We ran PBEsol on HSE06 geometries on yttrium replacing zirconium next to silicon replacing zirconium (Y(Zr)–Si(Zr)) in baddeleyite (ZrO2) (charge 0, spin 1/2, about C1 symmetry, nucleus: Zr with 7 O at 2.05 to 2.22 Å, 2.19 Å from the atom with the most spin) (remark: a lower, rearranged state exists; the isotropic part is numerically unsure by about 3 MHz; the isotropic part lacks core polarization) and found that its isotropic ⁹¹Zr hyperfine coupling a is 11.4 MHz.

We ran HISS on sulfur replacing nitrogen next to oxygen replacing nitrogen (S(N)–O(N)) in wurtzite GaN (net spin 1 μB at charge +1 and 0 μB at charge 0) (remark: one charge is never the lowest (negative U); the pair isn't bound at some charges; such values missed their lab check) and found that its relaxation energy (charge +1, from the geometry of charge 0) is 1.39 eV and its relaxation energy (charge 0, from the geometry of charge +1) is 1.10 eV.

When MgZnO2 (Pmc21) with In on 12.5% of the Mg sites (2.6×10²¹ cm⁻³) (ordered alloy, periodic array of neutral dopants, at the undoped r2SCAN lattice, no spin-orbit coupling) is calculated with HSE06 on r2SCAN geometries (remark: this method missed its lab check), the calculated change in the band gap on doping (between the host-like band edges) is -0.677 eV.

We ran hybrid DFT (HSE06) on In_Hf defect near the interface between amorphous HfO2 and the amorphous In2O3 beneath it (5.4 Å into the amorphous HfO2 from interface 1, at a site bonded to 7 O) (remark: one site in one model; includes a wider rearrangement of the stack; involves a charge at which the stack's own anions bond to each other; this method missed its lab check) and found that its transition level above valence band of amorphous In2O3 (+1/-1) is 1.12 eV, its transition level below conduction band of amorphous In2O3 (+1/-1) is 0.92 eV, its transition level above valence band of amorphous HfO2 (+1/-1) is 1.38 eV and its transition level below conduction band of amorphous HfO2 (+1/-1) is 4.17 eV.

When ruthenium replacing tin (Ru(Sn)) in rutile SnO2 (charge +1, spin 3/2, about D2h symmetry, nucleus: O with 3 Sn at 2.04 to 2.08 Å, 3.79 Å from the atom with the most spin, mean of 4 alike) is calculated with PBEsol on HSE06 geometries, the isotropic ¹⁷O hyperfine coupling a is -3.37 MHz, the axial ¹⁷O hyperfine coupling b (A∥ = a + 2b) is -0.84 MHz, the quadrupole coupling eQVzz/h of ¹⁷O is 6.65 MHz and the net spin on the atom (in its Voronoi cell) is 0.021 electrons.

We ran PBEsol (partly with r2SCAN force constants) + T-matrix and Boltzmann transport on Al on Zn's site in zinc-blende ZnSe [F-43m] (charge +1, no free-carrier scattering, 1e20 defects/cm³) (remark: the same calculation in r2SCAN missed its lab check on dopants that give free carriers; the defect's scattering is probably a little low) and found that its lattice thermal conductivity at 300 K (with only the defect's force-constant change) is 17.1 W/(m K).

We ran rev-vdW-DF2 on the band of the symmetric C-H stretch of CH3 bonded to two Zn (one mode per cell) at the reacting site after the step AlMe2* → AlMe* + Me* (earlier: AlMe3 monomer dissociates at its bond to Me) on bare amorphous InGaZnO4 (1.2 nm² cell) (remark: not checked against measurements; one small patch, and a learned potential made the glass; the product may have lower forms) and found that its infrared intensity (per cell, field normal to the surface) is 0.3 km/mol.

When cobalt replacing titanium (Co(Ti)) in anatase TiO2 (net spin 3 μB at charge 0 and 4 μB at charge -1, in a metastable form at charge 0) is calculated with DFT (r2SCAN) (remark: the same atoms are lower as another defect; a lower electronic state was found; such energies were too low in their lab check), the vertical emission energy if radiative (electron capture at charge 0) is 0.67 eV.

We ran RPBE//rev-vdW-DF2 on the reaction chd* → cyclo[CH2CHCHCHCHCH]* + H* on Rh(111) precovered with 1.3 hfac per nm² (1.57 nm² cell, chd: 1,3-cyclohexadiene, hfac: hexafluoroacetylacetonate) (remark: the clean surface's cell may differ in width; the clean surface's value is doubtful) and found that its energy of the transition state less that on the clean surface, both relative to the gas is -0.05 eV.

We ran ωB97M-V/SMD//B3LYP-D4 on the cleavage of the Al–N bond by aqueous HF2⁻ in the Al(OH)F(H2O)-NHAl(OH)2(H2O) cluster model of AlN (3 further explicit waters, etchant at 1 mol/L, a path on which the metal first binds the new group) (remark: this method missed its lab check; includes the metal's uptake of water; the metal may hold too few waters; forms with a further bridge, which can be much lower, were left out) and found that its Gibbs energy of the reactant complex relative to the separated reactants (25 °C) is -20.9 kJ/mol, its Gibbs energy of the first transition state relative to the separated reactants (Al-F forms and H transfer, 25 °C) is 14.9 kJ/mol, its Gibbs energy of the first intermediate relative to the separated reactants (with the bond whole and a new group other than water on the metal, 25 °C) is -50.4 kJ/mol, its Gibbs energy of the second transition state relative to the separated reactants (Al-F forms, 25 °C) is -16.4 kJ/mol, its Gibbs energy of the second intermediate relative to the separated reactants (with the bond whole and a new group other than water on the metal, 25 °C) is -73.6 kJ/mol and its Gibbs energy of the product complex relative to the separated reactants (25 °C) is -104.3 kJ/mol.

When the gas-phase protolysis B(CH3)3 + N2H4 → B(CH3)2(NHNH2) + CH4 is calculated with ωB97M-V//ωB97X-D3(BJ), the Eckart tunneling factor at the highest transition state (100 °C) is 5.8, the Eckart tunneling factor at the highest transition state (200 °C) is 2.6, the Eckart tunneling factor at the highest transition state (300 °C) is 1.9 and the Eckart tunneling factor at the highest transition state (400 °C) is 1.6.

We ran ωB97M-V/C-PCM//B3LYP-D4 on H2O2 + Ga(OH)2(OGaCl2(H2O))(H2O) = GaCl2(OOH)(H2O) + Ga(OH)3(H2O) (aqueous, left to right) (undissociated molecules at 1 mol/L in pure water, no explicit solvent) (remark: checked against only a few measurements) and found that its Gibbs energy of reaction at 25 °C is 60.8 kJ/mol.

We ran transition-state theory with Eckart tunneling on ωB97M-V//ωB97X-D3(BJ) on the gas-phase protolysis Ni(CH2CHCH2)Cp + HBr → Ni(CH2CHCH2)Br + CpH (remark: this method missed its lab check on rates) and found that its log10 of the reaction probability per collision (100 °C, high-pressure limit) is -11.8, its log10 of the reaction probability per collision (200 °C, high-pressure limit) is -10.3, its log10 of the reaction probability per collision (300 °C, high-pressure limit) is -9.2 and its log10 of the reaction probability per collision (400 °C, high-pressure limit) is -8.4.

When erbium replacing beryllium (Er(Be)) in wurtzite BeO is calculated with r2SCAN with HSE06 band edges (remark: the carriers may be the host's own; this method missed its lab check), the highest stable charge is 1 e.

We ran optB88-vdW//rev-vdW-DF2 on adsorbed HCHO on Al-terminated Ni2Al3(10-11) (remark: the same calculation in rev-vdW-DF2 missed its lab check) and found that its adsorption energy (negative if bound) is -2.69 eV and its formation energy (against CH4(g), H2O(g) and H2(g)) is -0.43 eV.

When [Zr(H3SiO4)2(H2O)6]²⁺(aq) (dodecahedral, singlet, ligand bound by 2 O, protonated at O ×6; ligand, in any protonation state: silicate) is calculated with ωB97M-V/SMD//B3LYP-D4 with no outer waters, the HOMO energy is -11.260 eV, the LUMO energy (may be a diffuse state) is 0.272 eV, the continuum solvation energy is -1001.1 kJ/mol and the dipole moment (about the center of mass) is 26.45 D.

When N_O defect near the interface between amorphous SiO2 and the amorphous InGaZnO4 beneath it (5.5 Å into the amorphous SiO2 from interface 1, at a site bonded to 2 Si) is calculated with TASK (remark: one site in one model; the same calculation in HSE06 missed its lab check), the transition level above valence band of amorphous InGaZnO4 (0/-1) is 1.96 eV.

We ran r2SCAN+rVV10 on the band of the skeletal bend at CH bonded to two C (mixed with the skeletal bend at CH bonded to Al and two C; the lower in wavenumber of 2 such; one mode per cell) at the reacting site after the step RuCp2 → Ru(C5H5)* + C5H5* on bare aluminum (111) substrate (1.1 nm² cell) (remark: the product may have lower forms) and found that its share of the named motion in the band is 72 %.

We ran r2SCAN+rVV10 on Zn_2 on F-terminated TiN(111), F filling every site of the next N layer (lowest form found, unreacted with the surface) (remark: this method missed its lab check; an idealized termination) and found that its binding energy per atom against isolated adatoms (positive if bound) is 0.05 eV, its energy to detach one atom as an isolated adatom is 0.10 eV, its energy per atom relative to the bulk metal is 1.52 eV and its binding energy per atom against free atoms (positive if bound) is 0.17 eV.

We ran r2SCAN+rVV10 on the ligand transfer F* + Al(CH3)3 → CH3* + AlF(CH3)2, which hands CH3 to a top Al atom (originally bonded to 2 O and 2 F) on fluorinated α-Al2O3 (0001) surface with an F coverage of 10.2 nm⁻² (1.37 nm² cell) (remark: this method missed its lab check on barriers; a higher saddle may lie on the way; a more strongly bound state lies off this path; the saddle may be that of another motion; the starting site has a lower form) and found that its overall barrier (largest rise from any state to a later one, desorption included) is 1.21 eV.

When polar orthorhombic (Pca21) HfO2 with La on 12.5% of the cation sites and compensating vacancies on 3.12% of the O sites, with the dopants clustered on neighbouring sites (stress-free, Hf28La4O62 cell, uniform polarization reversal with oxygen crossing the cation planes, through Pbcm) is calculated with DFT (PBEsol) (remark: not checked against measurements; the polar phase is strongly distorted), the switching barrier is 221.1 meV per formula unit, the energy of the reversed state relative to the start, with the dopants left in place is 0.1 meV per formula unit and the spontaneous polarization (half the charge switched along c) is 81.3 μC/cm².

When the reaction Ti(N(CH3)2)3(Cp)* → Ti(N(CH3)2)3* + (Cp)* on Si-terminated C54-TiSi2(111) precovered with 8.8 Si per nm² (1.82 nm² cell) is calculated with rev-vdW-DF2 (remark: the search may have missed a lower arrangement of the layer), the Ti-C distance in the transition state (breaking bond) is 3.10 Å, the magnitude of the transition state's imaginary frequency (rigid slab) is 22 cm-1, the net Bader charge on the adsorbate in the transition state is 0.01 e and the zero-point correction to the forward barrier is -0.11 eV.

When a single S adatom on 1L-WSe2 is calculated with r2SCAN+rVV10 (remark: not checked against measurements), the adsorption energy from the free atom (negative if bound) is -1.625 eV.

When Zn on Ga's site next to interstitial Li in beta-Ga2O3 [C2/m] (charge +1, spin 1/2, on the Ga site with 4 O at a mean 1.84 Å, about C1 symmetry, nucleus: Ga with 6 O at 1.92 to 2.08 Å, 2.01 Å from the atom with the most spin) is calculated with hybrid DFT (HSE06) (remark: the isotropic part lacks core polarization), the principal ⁶⁹Ga hyperfine value (smallest in size) is -49.1 MHz, the principal ⁶⁹Ga hyperfine value (middle in size) is -49.5 MHz and the principal ⁶⁹Ga hyperfine value (largest in size) is -49.9 MHz.

We ran r2SCAN+rVV10 on (111)-oriented polar orthorhombic Hf0.5Zr0.5O2 (space group Pca2_1) between short-circuited (0001)-oriented ruthenium electrodes (6 cation planes thick, ordered alloy, hcp Ru strained to fit the film, abrupt single-domain model, polarization counted from cubic fluorite, with Ge in place of all the outermost cations at its top interface, polarized toward the top interface, planes counted from the interface that the polarization points away from) (remark: not checked against measurements; the film became distorted at an interface) and found that its out-of-plane polar cation-anion offset in cation plane 1 is 0.17 Å, its out-of-plane polar cation-anion offset in cation plane 2 is 0.19 Å, its out-of-plane polar cation-anion offset in cation plane 3 is 0.19 Å, its out-of-plane polar cation-anion offset in cation plane 4 is 0.19 Å, its out-of-plane polar cation-anion offset in cation plane 5 is 0.19 Å and its out-of-plane polar cation-anion offset in cation plane 6 is 0.12 Å.

We ran B3LYP-D4/C-PCM on the intermediate in the aqueous cleavage of the Si-N bond of Si(CH3)(OH)2-NHSiH3 (a cluster model of SiCN) by OH⁻ with N(CH3)4⁺ (3 further explicit waters, etchant at 1 mol/L, its parts already together, associative path; at this point: adduct) and found that its Si-N distance (bond to the leaving group) is 1.752 Å.

We ran DFT-LDA on anatase-phase TiO2 with phosphorus substituting for 4 of the titanium atoms and 1 titanium vacancy in 12 formula units (lowest arrangement found, stress-free, space group P1, the ideal anatase cell's axes a ≤ b) (remark: not checked against measurements; the anatase cell is partly reconstructed; includes local shifts around the defects) and found that its mean polar displacement of Ti along a is 0.005 Å, its mean polar displacement of Ti along b is 0.082 Å, its mean polar displacement of Ti along c is 0.022 Å and its ionic polarization from formal charges is 15.0 μC/cm².

We ran hybrid DFT (HSE06) on sulfur replacing oxygen next to phosphorus replacing silicon (S(O)–P(Si)) in α-quartz SiO2 [P3221] (charge 0, spin 1/2, about C1 symmetry, nucleus: O with 1 P at 1.59 Å and 1 Si at 1.63 Å, 1.59 Å from the atom with the most spin) (remark: this charge is never the stable one) and found that its principal ¹⁷O hyperfine value (smallest in size) is -18.3 MHz, its principal ¹⁷O hyperfine value (middle in size) is -19.2 MHz, its principal ¹⁷O hyperfine value (largest in size) is -25.5 MHz and its core-polarization part of the isotropic ¹⁷O hyperfine coupling is 0.54 MHz.

We ran HSE06 ΔSCF on r2SCAN+rVV10 geometries on a C atom (bonded to 3 H and In; one of 2 alike) of intact adsorbed InMe3 on bare monoclinic HfO2(001) (coverage 0.95 per nm²) (remark: not checked against measurements; the surface is metastable, as it has a lower form) and found that its core-level C 1s binding-energy shift (relative to C bonded to 3 H and In in gaseous InMe3) is -0.01 eV.

When one Pd atom on free-standing monolayer 1H-MoS2 with one S vacancy in the upper face, at 6% biaxial tension (where it lands from above) is calculated with r2SCAN+rVV10, the Bader charge of Pd is -0.21 e, the Hirshfeld moment of Pd is 0.00 μB, the net spin moment is 0.0 μB and the shortest Pd-Mo distance is 2.66 Å.

When the removal of one surface atom as SiF3(g) on initially bare Si(111), with adatoms and rest atoms (2×2), after adsorbing 10.4 F per nm² (1.53 nm² cell) is calculated with r2SCAN+rVV10 (remark: not checked against measurements; a rebuilt layer, which a real surface needn't reach; an upper bound), the removal energy (at the easiest site found, with any ligands taken from the surface) is 3.19 eV.

When gas-phase ligand exchange between PtCl2(CO)2 and SiF4 to form PtClF(CO)2 and SiClF3 is calculated with ωB97M-V//ωB97X-D3(BJ) (remark: not checked against measurements), the activation enthalpy at 298 K (from separated reactants, singlet path) is 125.3 kJ/mol.